crystal, system, method, Voronoi atomic spin population ρ [electrons]
diamond cubic Si, "Fe interstitial adjacent to a H interstitial, charge +1, spin 1, about Cs symmetry, nucleus: Si with 1 H at 1.72 Å, 1 Fe at 2.30 Å and 4 Si at 2.35 to 2.55 Å, 2.3 Å from the atom with the most spin", r2SCAN on HSE06 geometries, -0.004